Calculated properties

Calculations on Al substituting for Co in Co4PdSe8 (I-4m2) (1 in 8) with LDA (remark: doubtful: it includes the strain energy of another functional's geometry) yield a substitution energy of -1.07 eV.
With PBEsol, we obtain for silicon-site zinc in SrAgCuSi₂ (I4̄m2, #119) (1 in 10) a D(E) averaged from about 0.4 eV below to about 0.4 eV above EF of 0.353 states/eV per atom.
Calculations on the (110) B2 RhZn surface (10.5 Å film) with PBEsol (remark: doubtful: the k-mesh, or the interpolation on it, may be too coarse) yield a D(E) averaged from about 0.2 eV below to about 0.2 eV above EF of 0.931 states/eV per atom.
With r2SCAN, we obtain for Te substituting for Bi (site 1 of 2) in NaScBi2O6 (R3) (1 in 8) a calculated largest Eg near the Fermi energy of 0.959 eV and a calculated highest occupied to lowest unoccupied eigenvalue gap of 0.000 eV.
Calculations on tin-site indium (site 2 of 4) in Sn₄GeS₄Se₆ (P3m1, #156) (1 in 12) with HSE06+D3(BJ) yield a calculated largest Eg near the Fermi energy of 0.452 eV and a calculated highest occupied to lowest unoccupied eigenvalue gap of 0.000 eV.
Calculations on a neutral vacancy on the germanium sublattice in Ba₂Al₇Ge (P4̄m2, #115) (40-atom cell, from the pure elements) with HSE06 (remark: doubtful: it includes the strain energy of another functional's geometry) yield a formation energy E_f of 1.19 eV.
With HSE12s, we obtain for the (100) YIr₂GaSi surface (P4/nmm, #129) (4.1 Å film) (remark: doubtful: it includes the strain energy of another functional's geometry) a surface energy of 1.75 J m-2.
Calculations on the (001) Pt₂Ni₅ surface (C2/m, #12) (11.3 Å film) with HSE06 yield a calculated VBM–CBM gap of 0.00 eV.
With r2SCAN, we obtain for a (110) film of MgYPt2 (about 7 Å thick) a vacuum work function of 3.79 eV.
With LDA, we obtain for a neutral vacancy on the germanium sublattice (site 1 of 2) in ordered Sn₀.₅Ge₀.₂Si₀.₃ (Imm2, #44) (30-atom cell, from the pure elements) (remark: doubtful: it includes the strain energy of another functional's geometry) a formation energy E_f of 1.23 eV.
Calculations on neutral interstitial oxygen in La₂YPt₂ (P4/mbm, #127) (30-atom cell) with vdW-DF-C09 yield a D(E) averaged from about 0.4 eV below to about 0.4 eV above EF of 0.895 states/eV per atom.
Calculations on the (110) LaPtAs surface (I4₁md, #109) (4.5 Å film) with WC yield a vacuum work function of 3.25 eV.
Calculations on LaAuAgGe2 (I-4m2) with r2SCAN yield a cell volume per atom of 20.9 Å^3/atom.
With r2SCAN+rVV10, we obtain for cobalt-site antimony in L10 CoPt (P4/mmm, #123) (1 in 16) a largest local magnetic moment (spin contribution) of 2.213 μ_B.
With LDA, we obtain for a neutral vacancy on the aluminum sublattice (site 1 of 3) in ordered In₀.₅Al₀.₅Sb (Pm, #6) (48-atom cell, from the pure elements) (remark: doubtful) a formation energy E_f of 2.34 eV.
Calculations on Nb₄B₇C (P6̄m2, #187) with PBEsol yield a B0 of 288 GPa.
Calculations on the (100) surface of MnPd2Ga (I4/mmm) (5.9 Å film) with r2SCAN yield a surface energy of 1.47 J m-2.
Calculations on MnNi₄Si₆ (I4̄2m, #121) with r2SCAN yield a magnetization M of 0.36 Bohr magnetons per atom.
With HSE06, we obtain for the (010) Ti₃InN surface (C2/m, #12) (6.2 Å film) (remark: doubtful: it includes the strain energy of another functional's geometry) a surface energy of 1.74 J m-2.
With BEEF-vdW, we obtain for TiBiSe₂ (P6̄m2, #187) (remark: doubtful: it includes the strain energy of another functional's geometry) an enthalpy of formation of -0.75 eV/atom.
With PBEsol, we obtain for CaMg2S3 (Immm) a speed of sound (shear waves, polycrystal) of 4.151 km s⁻¹ and a Debye temperature (elastic) of 512.1 K.
With r2SCAN, we obtain for PuZnPd (Imma) a magnetization M of 1.96 Bohr magnetons per atom.
With rVV10, we obtain for In2HfSe3 (P21/m) an enthalpy of formation of -0.81 eV/atom.
Calculations on copper-site nickel (site 1 of 3) in Cu₅In (Cmmm, #65) (1 in 30) with LDA yield a substitution energy of -0.21 eV.
With HSE06, we obtain for B4PAsBiSb (Pm) a B₄PAsSb₂–B₄PAsBi₂ mixing energy (R3m endmembers as reference) of 2.384 meV atom⁻¹.
With AM05, we obtain for Ni₂AuAgSn₄ (C2/m, #12) a calculated VBM–CBM gap of 0.00 eV.
With HSEsol, we obtain for a sheet of Nb3ReSe8 (Cm) (2 layers) a magnetization M of 0.16 Bohr magnetons per atom.
Calculations on a neutral copper-on-arsenic antisite defect in CuAsO₄ (I4̄, #82) (24-atom cell) with HSE06 yield a calculated largest Eg near the Fermi energy of 1.822 eV, a calculated highest occupied to lowest unoccupied eigenvalue gap of 1.822 eV, a total spin magnetic moment of the cell of 4 μ_B and a largest local magnetic moment (spin contribution) of 0.839 μ_B.
Calculations on a neutral vacancy on the titanium sublattice in Ti₂Co (I4/mcm, #140) (24-atom cell) with r2SCAN (remark: doubtful: the result may have an error that comes from the set-up or the analysis) yield an average outward breathing displacement of the defect's nearest neighbours of -0.035 angstrom.
With r2SCAN, we obtain for Pd substituting for Pt (site 3 of 4) in HfPt9Zn2 (P4/mmm) (1 in 18) a D(E) averaged from about 0.4 eV below to about 0.4 eV above EF of 0.669 states/eV per atom.
Calculations on the (112̄0) facet of barium hexafluorosilicate (BaSiF₆) (R3̄m, #166) (14.4 Å film) with r2SCAN yield a calculated minimum vertical band gap of 8.241 eV.
With PBEsol, we obtain for the (110) Cr₂Mn₃Al surface (P4/mmm, #123) (5.9 Å film) (remark: doubtful) a magnetization M of 0.42 Bohr magnetons per atom.